Calculated properties

a-GaZnO (Ga:Zn = 1:1), O atom (neighbours Ga at 1.88 Å (which has 4 O), Zn at 1.95 Å (4 O), Zn at 2.08 Å (4 O), Zn at 2.14 Å (4 O); 2.4 Å from the defect) at interstitial H (charge -1; as H on metal; nearest metals Zn at 1.6 Å, Zn at 1.8 Å, Ga at 3.1 Å, Ga at 3.1 Å and Zn at 3.3 Å) by LAK on r2SCAN geometries (remark: such values missed their lab check; a learned potential made the glass; usually not the lowest form at this charge) → ¹⁷O C_Q 3.36 MHz, η$_Q$ 0.58
hydroxylated hexagonal La$_2$O$_3$(0001) at a coverage of 10.0 OH per nm², band of the O-H stretch of hydrogen-bonded OH bonded to two La and Mo (one mode per cell) at the reacting site after the step O-H* + MoO2Cl2 → O-MoO2Cl* + HCl, 1.2 nm² cell by r2SCAN+rVV10 (remark: one of several forms of this termination; the product may have lower forms) → average interatomic distance in the bonds that stretch 0.973 angstrom, k$_∥$ (Cartesian, interatomic, along the bond) 43.9 eV/Å², H···O hydrogen bond distance 2.10 angstrom
an extra Ir atom in amorphous Nb2O5, charge +1, mean over cells' lowest sites by r²SCAN (remark: this method missed its lab check; a learned potential made the glass) → first-neighbour distance of the Ir atom 2.01 angstrom
SiH$_3$Cl* dissociation to SiH$_3$* + Cl* over Si-precovered, Si-terminated TaSi$_2$(10$\bar{1}$2) (11.8 adatoms/nm²), 1.53 nm² cell by harmonic transition-state theory on rev-vdW-DF2 (remark: this method missed its lab check on clean surfaces' barriers) → log10 of the rate constant of the forward reaction in s⁻¹ at 200 °C 7.3, log10 of the rate constant of the forward reaction in s⁻¹ at 300 °C 8.1, log10 of the rate constant of the forward reaction in s⁻¹ at 400 °C 8.6, log10 of the backward rate constant in site⁻¹ s⁻¹ at 300 °C and unit coverages -1.5, log10 of the reaction probability per gas-surface collision at 300 °C -3.7
tetragonal (P42/nmc) HfO2 with Be on 3.12% of the cation sites and compensating vacancies on 1.56% of the O sites, clamped to the polar phase's (111) plane at -2% biaxial strain, in its own lowest orientation, one quasi-random Hf31BeO63 cell by LDA (remark: not checked against measurements; the tetragonal cell is distorted, and is tetragonal only on average) → smallest pseudocubic lattice constant 5.023 angstrom, middle pseudocubic lattice parameter 5.024 angstrom, max(a$_{pc}$, b$_{pc}$, c$_{pc}$) 5.056 angstrom
interstitial O near the interface of SiO2 on 4H-SiC(11-20), 0.0 Å into the amorphous SiO2 from interface 1, bonded to 3 Si at charge +2, bonded to 2 Si at charge -2 by HSE (remark: one site in one model; the defect moves or rebonds away from this site; its depth differs with its charge; this method missed its lab check) → C$\bar{1}$3 A$_{iso}$ for the atom with the most unpaired spin in the +1 charge state 65.2 MHz
Mo-doped Ir(111)/bcc Ta(110) coincidence interface, one solute atom per 0.77 nm², matched at 6:5 surface cells, rotated by 19.5°, Ta strained by 0.8% and -1.3% by RPBE (remark: the same calculation in r2SCAN missed its lab check; an idealized interface, with no sites tried inside the Ta; the conductor would break within itself first) → solute-induced change in the work of separation per solute atom in the Rice-Wang model, solute on the Ir side after fracture (negative = embrittling) -0.44 eV
monoclinic ZrO2 in P21/c, Mn on Zr's site, charge -2, spin 5/2, about C1 symmetry, nucleus: O with 3 Zr at 2.10 to 2.19 Å and 1 Mn at 2.45 Å, 2.45 Å from the atom with the most spin by PBEsol on HSE06 geometries → isotropic part of the ¹⁷O hyperfine tensor -5.35 MHz, ¹⁷O anisotropic hfi parameter (A∥ − a)/2 -1.12 MHz, electric quadrupole interaction constant eQV_zz/h of O-17 1.12 MHz, net spin within the atom's Voronoi cell 0.037 electrons
AlRu in Pm$\bar{3}$m, indium incorporated on the aluminum sublattice (In$_\text{Al}$), rich limits set by the pure elements or spontaneous vacancies, ignoring other compounds by r²SCAN (remark: not checked against measurements) → In impurity formation energy in the Ru-rich limit, referenced to bulk In 0.63 eV, In impurity formation energy in the Al-rich limit, referenced to bulk In 2.05 eV
splitting of Al(CH$_2$CHCH$_2$)(CH$_3$)* into Al(CH$_3$)* and CH$_2$CHCH$_2$* on the Ni$_2$Al$_3$(10$\bar{1}$1) surface with aluminum as the outermost layer by optB88-vdW//rev-vdW-DF2 (remark: the same calculation in rev-vdW-DF2 missed its lab check) → activation barrier relative to the adsorbed reactant 0.25 eV
a-InGaO (In:Ga = 1:2), O atom (bonded to 1 In and 3 Ga; 2.75 Å from the defect) at an O vacancy holding two H (charge +2; as one H on metal and a hydroxyl; the missing O was bonded to 2 In and 1 Ga; nearest metals Ga at 1.9 Å, In at 2.7 Å, Ga at 3.0 Å, Ga at 3.2 Å and In at 3.4 Å) by r²SCAN (remark: not checked against measurements; a learned potential made the glass; without the cell's charged background, about 0.2 eV higher per unit of positive charge; with the core hole its sign may differ) → O 1s BE shift (initial state only) vs. mean O BE of the defect-free film 0.66 eV, change in the atom's initial-state O 1s binding energy on introducing the defect -0.05 eV
bixbyite Y$_2$O$_3$, oxygen-site vacancy next to germanium incorporated on the yttrium sublattice (V$_\text{O}$–Ge$_\text{Y}$), charge -2, spin 1/2, on the Y site with 6 O at a mean 2.28 Å, about C1 symmetry, nucleus: Y with 5 O at 2.20 to 2.36 Å and 1 Ge at 2.94 Å, 2.94 Å from the atom with the most spin by DD-PBE0 on HSE06 geometries → net spin within the atom's Voronoi cell 0.089 electrons
a-InGaO (In:Ga = 2:1), Ga atom (with a share of the trapped electrons; neighbours O at 1.96, 2.00, 2.02 and 2.02 Å; nearest metal In at 2.77 Å; 1.91 Å from the defect) at an O vacancy holding one H (charge -1; as H on metal; the missing O was bonded to 1 In and 2 Ga; nearest metals In at 1.7 Å, Ga at 1.9 Å, Ga at 2.4 Å, In at 3.2 Å and Ga at 3.4 Å) by LAK ΔSCF on r2SCAN geometries (remark: not checked against measurements; a learned potential made the glass; it may ionize in a larger cell; metals trap two of the electrons, and in HSE06 such forms are almost never as stable as charge +1; without the cell's charged background, about 0.2 eV higher per unit of positive charge) → Ga 2p chemical shift in binding energy, referenced to the average of all Ga sites in the defect-free film -0.85 eV
a-GaZnO (Ga:Zn = 1:5), O atom (neighbours Ga at 1.85 Å (which has 4 O), Ga at 1.89 Å (4 O), Zn at 2.13 Å (2 O), Zn at 2.20 Å (5 O); 3.36 Å from the defect) at an O vacancy holding one H (charge -1; as H on metal; the missing O was bonded to 1 Ga and 3 Zn; nearest metals Zn at 1.6 Å, Zn at 2.2 Å, Zn at 2.2 Å, Ga at 2.3 Å and Zn at 3.3 Å) by r²SCAN (remark: such values missed their lab check; a learned potential made the glass; it may ionize in a larger cell; metals trap two of the electrons, and in HSE06 such forms are almost never as stable as charge +1; the sign means little, as η is near 1) → ¹⁷O C_Q 4.27 MHz, η$_Q$ 0.91
bare Si(100) in the p(2×2) buckled-dimer reconstruction, surface Si atom (bonded to 3 Si, and to Si of the adsorbate; 0.4 Å below the adsorbate-free surface's top heavy atom) beside intact adsorbed SiH2(NEt2)2, coverage 0.42 per nm² by r2SCAN ΔSCF on r2SCAN+rVV10 geometries (remark: its lab check passed, but had no case like this; partly dissociated, with a bond stretched by over 18%; at best metastable, as a reacted form is lower) → Si 2p3/2 core-level binding energy (CLBE, from the surface's pre-adsorption vacuum level, aligned to one measured peak) 104.21 eV, Si 2p3/2 core-level shift with respect to the substrate line -0.03 eV, initial-state part of BE(Si 2p3/2) − BE(substrate Si 2p3/2) -0.04 eV, ΔBE_final(Si 2p3/2) vs. substrate peak 0.01 eV
amorphous In-Ga-Zn oxide (In:Ga:Zn = 3:1:1), In atom (bonded to 6 O; to 5 O without the defect; 3.07 Å from the defect) at an O vacancy holding one H (charge +1; as H on metal; the missing O was bonded to 4 In; nearest metals In at 2.1 Å, In at 2.3 Å, In at 2.3 Å, In at 2.5 Å and In at 3.1 Å) by LAK on r2SCAN geometries (remark: such values missed their lab check, which had only other elements; a learned potential made the glass) → ¹¹⁵In NMR quadrupolar coupling parameter C_Q 212 MHz
gas-phase oxidative addition Rh(C$_2$H$_4$)$_2$(acac) + HI -> RhH(C$_2$H$_4$)$_2$(acac)I (acac = acetylacetonate), acac: acetylacetonate by PBE0-D3(BJ)//ωB97X-D3(BJ) (remark: the same calculation in ωB97M-V missed its lab check on transition metals' reaction enthalpies; a species has a lower, rearranged form) → ΔH$_r$(T = 298 K) -22.2 kJ/mol
pristine Co(0001), W atom (in F4W; bonded to 4 F, and to Co of the surface) of the adsorbed product of the step WF5* → WF4* + F* (earlier: WF6 dissociates at its bond to F), coverage 1.19 per nm² by r2SCAN on r2SCAN+rVV10 geometries (remark: the product may have lower forms) → net Bader charge of the tungsten atom in the ground state 2.27 e, Bader charge of W with the core hole (hole charge included) 1.89 e, W local magnetic moment (spin part, ground state) -0.25 μ_B, W atomic spin moment (core-hole state) -1.06 μ_B, Bader electron gain ΔN of the adsorbate in response to core ionization (overestimates the transferred charge) 1.28
near-interface Si-O bond in nitrided SiO$_2$ on Si(001), 0.9 Å into the amorphous SiO2 from interface 1, total charge 0, reaction: among the atoms of Si-O + HF, a step that breaks F-H and forms Si-F and O-H by r²SCAN (remark: one path at one site in one model; a more direct path may be much lower; not checked against measurements) → ΔE$_{TS}$ vs. neutral site + HF(g) 1.37 eV
ZrO$_2$ (polar orthorhombic Pca2₁) doped with Gd on 12.5% of the cation sublattice and charge-balanced by vacancies on 3.12% of O sites, clamped to the polar phase's (001) plane at 0% biaxial strain, in its own lowest orientation, one quasi-random Zr28Gd4O62 cell by r2SCAN+rVV10 → effective coordination number of Gd 6.9, d$_{mean}$(Gd), bond length 2.331 angstrom, effective coordination number of Zr 6.5, d$_{mean}$(Zr), bond length 2.137 angstrom, effective coordination number of O 3.3, d$_{mean}$(O), bond length 2.150 angstrom
[Ti(C$_2$O$_4$)$_2$(H$_2$O)$_3$] = [Ti(C$_2$O$_4$)$_2$(OH)(H$_2$O)]⁻ + H$_2$O + H⁺ in water, ligand, in any protonation state: oxalate by DLPNO-CCSD(T)/CBS//B3LYP-D4 plus ωB97M-V/SMD solvation with no outer waters and a literature proton hydration energy (remark: the same calculation in ωB97M-V/SMD missed its lab check; the method's mean absolute error on like measurements is 4.4 log units) → −log K$_a$ at 25 °C -8.2
low-density a-InGaZnO$_4$ (ρ = 5.24 g/cm³), Ga atom (bonded to 4 O; 2.78 Å from the defect) at an O vacancy with one H 2.5 Å away (charge -1; as H on metal; the missing O was bonded to 2 In and 2 Zn; the metals nearest to the vacant site are In at 1.7 Å, Zn at 1.8 Å, In at 2.1 Å, Zn at 2.3 Å and Ga at 3.4 Å) by r²SCAN (remark: such values missed their lab check; a learned potential made the glass; it may ionize in a larger cell; metals trap two of the electrons, and in HSE06 such forms are almost never as stable as charge +1) → nuclear quadrupole coupling constant C_Q of ⁷¹Ga 25.5 MHz, η$_Q$ 0.86
VN in P$\bar{6}$m2, iridium diffusion by exchange with a vacancy, on N's site, paired with a vacancy of N by r²SCAN (remark: not checked against measurements; may not be converged with the cell's size; the host rearranges differently round the pair and the lone vacancy) → solute–vacancy binding enthalpy at 0 K (positive when the pair is bound) 1.58 eV
gas-phase dissociative ionization e⁻ + SiCl2(OSiMe3) → SiCl2⁺ + OSiMe3 + 2 e⁻ by CCSD(T)//ωB97X-D3(BJ) (remark: not checked against measurements) → thermochemical threshold at 0 K 13.57 eV
pristine Ti(0001), ordered monolayer of the phosphonic acid C8H19O3P (R-PO(OH)2 → RPO3H* + ½ H2, R = octyl), 3.37 molecules per nm², 1 per cell by rev-vdW-DF2 (remark: r2SCAN+rVV10's magnetism here may be an artefact; a packing that reacted further is lower, so the layer may not last; without spin, though the layer may be magnetic) → tail gauche bond count 0 per cell, number of adsorbate–surface bonds averaged over the molecules 4 per molecule, average adsorbate–substrate bond length d(O–Ti) 2.20 angstrom
M-phase (P21/c) HfO$_2$ (001) film with 6 layers of metal ions and vacuum on both sides, 2×1 cell, bare, doped with 1 Ba for Hf and 1 O vacancy per 53 Å² cell, dopants in the outermost cation layer by r2SCAN+rVV10 (remark: not checked against measurements; includes a lasting rearrangement of the host) → mean change on doping in the bond vectors of cation layer 1, counted from the face near the dopants 0.73 angstrom, mean change on doping in the bond vectors of cation layer 2, counted from the face near the dopants 0.18 angstrom, mean change on doping in the bond vectors of cation layer 3, counted from the face near the dopants 0.07 angstrom, mean change on doping in the bond vectors of cation layer 4, counted from the face near the dopants 0.03 angstrom, mean change on doping in the bond vectors of cation layer 5, counted from the face near the dopants 0.02 angstrom, mean change on doping in the bond vectors of cation layer 6, counted from the face near the dopants 0.01 angstrom
CH$_3$OH* dissociation to CH$_2$OH* and H* on the Ru(10$\bar{1}$5) surface with 1.8 preadsorbed EtCp ligands per nm², 1.69 nm² cell by optB88-vdW//rev-vdW-DF2 (remark: the same calculation in rev-vdW-DF2 missed its lab check on clean surfaces' barriers; any barrier to entering the layer is left out) → apparent activation energy relative to the gas-phase reactant -0.16 eV
ordered Mg$_{0.5}$Zn$_{0.5}$Se in P$\bar{4}$m2, ruthenium incorporated on the zinc sublattice (Ru$_\text{Zn}$), an ordered alloy by HSE (remark: less sure for a partly filled d or f shell; the host's gap may be too narrow) → trap level E$_t$ − E$_v$ (+2/+1) 0.45 eV, trap depth E$_c$ − E$_t$ (+2/+1) 2.50 eV, trap level E$_t$ − E$_v$ (+1/0) 0.91 eV, trap depth E$_c$ − E$_t$ (+1/0) 2.03 eV, trap level E$_t$ − E$_v$ (0/−1) 2.28 eV, trap depth E$_c$ − E$_t$ (0/−1) 0.66 eV
H$_3$O⁺-mediated Ge–Si bond hydrolysis in GeH(SiH$_3$)$_2$–SiH$_3$ (SiGe cluster model) in aqueous solution, 3 further explicit waters, etchant at 1 mol/L, direct path with no adduct by ωB97M-V/C-PCM//B3LYP-D4 (remark: this method missed its lab check; ωB97M-V's barriers for Ge and SiGe are far above those from measured etch rates) → effective activation Gibbs energy at 25 °C (maximum rise above the lowest preceding minimum, reactants included) 207.9 kJ/mol, per-bond log10 TST rate (rate in s⁻¹) for 1 M etchant at T = 25 °C -23.6
amorphous Si$_3$N$_4$ slab bearing 4.3 NH$_2$ and 4.3 NH per square nanometer of surface, band of the wag of NH2 bonded to Si (the higher in wavenumber of 2 such; one mode per cell) at the reacting site after the step N-H* + SiMe3(NMe2) → N-SiMe3* + HNMe2, 1.2 nm² cell by rev-vdW-DF2 (remark: not checked against measurements; one small patch, and a learned potential made the glass; the product may have lower forms) → IR intensity per cell from the dynamic dipole normal to the surface 14 km/mol
4H-SiC, vanadium incorporated on the silicon sublattice next to chlorine incorporated on the carbon sublattice, 4H polytype, charge +2, spin 1, on the quasi-cubic site of C and the quasi-cubic site of Si, about C3v symmetry, nucleus: V with 4 C at 1.98 to 2.41 Å and 1 Cl at 2.35 Å, part of the defect and with the most spin by HSE (remark: transition-metal guests' couplings missed their lab check; the orbital term is left out, and may be large) → A(⁵¹V) principal value (smallest in magnitude) -20.4 MHz, principal ⁵¹V hyperfine coupling constant of intermediate magnitude -144 MHz, principal ⁵¹V hyperfine coupling constant of largest magnitude -144 MHz, core part of the ⁵¹V Fermi-contact hyperfine constant A$_{FC}$ -221 MHz
anatase TiO2 in I41/amd, N on O's site, net spin 1 μB at charge +2 and 0 μB at charge +1, in a metastable form at charge +2 by r²SCAN (remark: one charge is never the lowest (negative U)) → offset ΔQ of the potential energy curve minima for charge states +2 and +1 2.60 amu^½ Å, maximum ionic displacement between the +2 and +1 charge states 0.22 angstrom